## Ge3N4 (space group P31c), +3.6% biaxial strain in the (11-20) plane
r²SCAN results
strain component in the direction normal to (11$\bar{2}$0): -2.458 %

## Li$_{3}$BrICl (space group No. 9), -1.5% (100) biaxial strain
PET-OMAD-S (machine-learned potential) results
volume per atom: 25 A^3/atom